hybrid DFT (HSE06) run on trigonal CuNiPb2 (P-3m1), fixed NiCuSb2 cell finished: calculated bandgap energy = 0.00 eV
DFT-PBEsol run on rhombohedral HfLa2O6Sr (R3) finished: volume = 15.6 Å³/atom
PET-OMat-S (machine-learned potential) run on CsCl-type InRh (Pm-3m), biaxially strained by +0.8% in the (110) plane finished: lowest zone-center optical phonon frequency (negative if imaginary) = 151.8 cm-1
hybrid DFT (HSE06) run on tetragonal ordered YP0.5Sb0.5 (P4/mmm) (remark: without LO-TO splitting) finished: maximum zone-center phonon frequency (no LO-TO splitting) = 214 cm-1
DFT-PBEsol run on orthorhombic ordered Mg0.75Hg0.25S (Cmmm) (remark: without LO-TO splitting) finished: maximum zone-center phonon frequency (no LO-TO splitting) = 319 cm-1
hybrid DFT (HSE06) run on orthorhombic Al4Sb3Se (Pmm2) finished: heat of formation = -0.15 eV per atom
SOGGA11 run on V2C (P-31m) finished: heat of formation = -0.67 eV per atom; vs measured: V2C (β, hexagonal, P63/mmc): formation enthalpy = -147.4 kJ/mol (298 K)
optB88-vdW run on trigonal Ga3Pd2 (P-3m1) finished: volume = 17.2 Å³/atom
mTASK run on TaCo (Pm-3m), on the lattice of VCo finished: calculated bandgap energy = 0.00 eV
rev-vdW-DF2 run on triclinic NbS8SnTaTi (P-1) (remark: doubtful: the cell and its end members may not have kept one structure) finished: E_mix (ref. Nb2TiSnS8 and Ta2TiSnS8, both P-1) = -1.127 meV/atom
WC run on tetragonal Au2BiPb2Sb (P-4m2) (remark: doubtful: it includes the strain energy of another functional's geometry) finished: E_mix (ref. AuPbSb and AuPbBi, both F-43m) = 0.459 meV/atom
DFT-PBEsol run on B2 ScRh (Pm-3m) finished: Hill-averaged shear modulus GH = 61.95 GPa, Young's modulus (Voigt–Reuss–Hill average) = 163.9 GPa, elastic stiffness constant C11 = 238.4 GPa, elastic stiffness constant C12 = 112.5 GPa, elastic stiffness constant C44 = 61.26 GPa, isotropic Poisson ratio (VRH) = 0.323
BLYP run on tetragonal AgGa4InS4Se4 (P-42m) finished: heat of formation = -0.61 eV per atom
hybrid DFT (HSE06) run on monoclinic AlNaSe2 (C2/c), +1.6% biaxial strain parallel to (001), zero out-of-plane strain finished: calculated bandgap energy = 3.55 eV
DFT-PBEsol run on Cr2FePd2 (Cmcm) finished: total magnetic moment per atom = 0.65 μ_B/atom
DFT (r2SCAN) run on monoclinic Ag3Al4CuMg4 (P2/m) finished: density of states within about 0.4 eV of the Fermi energy = 0.241 states/eV per atom, highest zone-center phonon frequency of the computed cell = 417.0 cm-1, E_mix (ref. MgCuAl and MgAgAl, both Imma) = 5.078 meV/atom